{"formula": "Ru-Zn compound RuZn3", "sg": "I4/mmm, No. 139", "xc": "r²SCAN", "energy span of the magnon dispersion [meV]": 487, "highest magnon speed [km s⁻¹]": 24}
{"formula": "lanthanum manganese osmium oxide La5MnOs3O16", "sg": "P-1, No. 2", "xc": "r²SCAN", "energy span of the magnon dispersion [meV]": 59, "highest magnon speed [km s⁻¹]": 7.1}
{"formula": "CaRhRuO6", "sg": "P-31c", "xc": "r²SCAN", "energy span of the magnon dispersion [meV]": 187}
{"formula": "Sc5FeZn4", "sg": "P4/mmm", "xc": "r²SCAN", "energy span of the magnon dispersion [meV]": 455}